Formula & Symmetry & Case & Functional & Remark & Result \\
\hline
RbS2Se2TlYb2 & #160 & -3.6% biaxial strain in (0001), no Poisson relaxation & PET-OMat-S (machine-learned potential) & - & strain-induced change in total energy 24.71 meV atom⁻¹; average in-plane stress (tensile positive) -4.253 GPa \\
ordered AlP0.5As0.5 & #160 & - & PBE+D4 & - & volume per atom 21.5 Å3/atom \\
Cs2I6LiSb & #225 & +1.5% biaxial strain in (001), no Poisson relaxation & SevenNet-0 (machine-learned potential) & - & lowest optical-branch frequency at the BZ center (negative for an imaginary mode) -63.24 cm^-1 \\
BST 50/50 & #99 & [100] axis strained uniaxially by +1.2% & PET-OMAD-S (machine-learned potential) & without LO-TO splitting & highest Γ-point phonon frequency 743 cm^-1 \\